DFT results

Within HSE06, a nitrogen–silicon divacancy in beta-Si3N4 (q = +1, S = 1, 3-coordinate N site, mean N–Si distance 1.73 Å, near-C1 symmetry) is found to have a N↑ − N↓ summed over all N atoms of 1.96 electrons and a N↑ − N↓ summed over all Si atoms of 0.04 electrons.